Calculations on Ta2WS4Te2 (space group P3m1, trigonal) with HSE06+D3(BJ) yield a density of electronic states g(E) within roughly 0.2 eV on either side of the Fermi level of 0.512 states/eV per atom. Calculations on SrAg6Si2 (space group P4/mmm) with GGA-PBEsol yield a density of electronic states g(E) within roughly 0.2 eV on either side of the Fermi level of 0.296 states/eV per atom, a Young's modulus (Voigt–Reuss–Hill average) of 102.8 GPa, a c11 of 148.6 GPa, a c12 of 47.33 GPa, a c13 of 83.73 GPa and a c44 of 54.84 GPa. Calculations on V3Sb2 (space group R-3m, rhombohedral) with GGA-PBEsol yield a density of electronic states g(E) within roughly 0.2 eV on either side of the Fermi level of 0.897 states/eV per atom. Calculations on Cu5Si (space group C2/m, monoclinic) (constrained to the Cu5Ge lattice) with GGA-PBEsol yield a density of electronic states g(E) within roughly 0.2 eV on either side of the Fermi level of 0.300 states/eV per atom. Calculations on Ti2CoNiSi2 (space group R3m, rhombohedral) (biaxially strained by +3% in the (0001) plane) with TM (remark: doubtful: the average over energy may be far from the value at the Fermi level itself, and can even change the other way) yield a density of electronic states g(E) within roughly 0.2 eV on either side of the Fermi level of 0.758 states/eV per atom. With r2SCAN+D4, we obtain for Mg2Au2Ga (space group Immm, orthorhombic) a density of electronic states g(E) within roughly 0.2 eV on either side of the Fermi level of 0.260 states/eV per atom. Calculations on Gd3S2F4 (space group I4/mmm, tetragonal) (+3% [001] uniaxial strain) with HSEsol yield a density of electronic states g(E) within roughly 0.2 eV on either side of the Fermi level of 0.135 states/eV per atom, a spin polarization around the Fermi energy of 46.77 %, a maximum local spin moment of 7.027 μB, a strain energy Es of 5.565 meV per atom and a longitudinal stress in uniaxial tension (+) or compression (−) of 3.561 GPa. Calculations on Tl8Al (space group I4/mmm, tetragonal) with DFT-LDA yield a density of electronic states g(E) within roughly 0.2 eV on either side of the Fermi level of 0.435 states/eV per atom. With r²SCAN, we obtain for Zr2CoNiBi2 (space group P-4m2, tetragonal) a density of electronic states g(E) within roughly 0.2 eV on either side of the Fermi level of 0.464 states/eV per atom, a GH of 61.52 GPa, a Young's modulus (Voigt–Reuss–Hill average) of 158.2 GPa, a c11 of 199.9 GPa, a c12 of 101.2 GPa and a c13 of 68.49 GPa. Calculations on HfZrVTe6 (space group R3, rhombohedral) with r2SCAN+D3(BJ) yield a density of electronic states g(E) within roughly 0.2 eV on either side of the Fermi level of 0.449 states/eV per atom, a spin polarization around the Fermi energy of 59.19 % and a maximum local spin moment of 1.954 μB. With HSE, we obtain for ordered Ga0.2In0.8As0.2Sb0.8 (space group R3m, rhombohedral) (+1.5% [0001] uniaxial strain) a density of electronic states g(E) within roughly 0.2 eV on either side of the Fermi level of 0.034 states/eV per atom. Calculations on Ni2Al3 (space group I4/mmm, tetragonal) with HLE17 yield a density of electronic states g(E) within roughly 0.2 eV on either side of the Fermi level of 0.259 states/eV per atom.